First-principles data

## oxygen vacancy in TiN(001)/m-HfO$_2$(010)/TiN(001) stack with 3.7 extra O atoms per nm², within the monoclinic HfO$_2$ layer, d = 9.2 Å from the electrode's outermost plane, interface 2, 3 Hf neighbours, 9.4×10¹³ cm^-2
r²SCAN results
remark: one site in one model
stable charge state for E$_F$ at the electrode Fermi level: 2 e
number of electrons the electrode gains from the defect, from Bader analysis: 1.12
shortest cross-vacancy Hf-Hf distance: 3.67 angstrom